First-principles data

Mg2GaPN4 in Pmn21 / r2SCAN (remark: doubtful) / orientationally averaged effective hole mass (harmonic average): 1.569 m_0
barium platinum selenide (BaPtSe6) in P-1 / MS0 / orientationally averaged effective hole mass (harmonic average): 0.888 m_0
potassium calcium phosphide (KCaP) in P4/nmm / r2SCAN / orientationally averaged effective hole mass (harmonic average): 1.417 m_0
RbScGeCl6 in P312 / GAM (remark: doubtful) / orientationally averaged effective hole mass (harmonic average): 5.374 m_0
Ba3STe2 in P-3m1 / MGGAC / orientationally averaged effective hole mass (harmonic average): 0.586 m_0
MgSn3O4 in I4mm / rVV10 (remark: doubtful) / orientationally averaged effective hole mass (harmonic average): 3.332 m_0
GaAl2N3 in I-4m2, -3% biaxial strain in the (001) plane, other dimensions held / PBEsol (remark: doubtful) / orientationally averaged effective hole mass (harmonic average): 0.608 m_0
YNaOS in R-3m / PBEsol / orientationally averaged effective hole mass (harmonic average): 2.573 m_0 / G_Hill: 36.58 GPa / isotropic Young's modulus in the Voigt–Reuss–Hill (VRH) scheme: 92.08 GPa / elastic stiffness constant C11: 119.1 GPa / elastic stiffness constant C12: 53.58 GPa